Computed values

4H-SiC, titanium–oxygen complex (Ti_Si–O_i), 4H polytype, charge -1, spin 1/2, on the quasi-cubic site of Si, about Cs symmetry, nucleus: Si with 4 C at 1.84 to 1.92 Å, 2.96 Å from the atom with the most spin
functional: r2SCAN on HSE06 geometries
remark: this charge is never the stable one; sensitive to the k-mesh; rough, as it's sensitive to the k-mesh; the isotropic part lacks core polarization
isotropic part of the ²⁹Si hyperfine tensor: 3.15 MHz
²⁹Si dipolar hyperfine coupling T (A∥ = a_iso + 2T): -2.61 MHz